When CsKSe₃ [#8] is calculated with PBEsol, the average distance from Cs to its 7 nearest neighbors is 3.524 Å.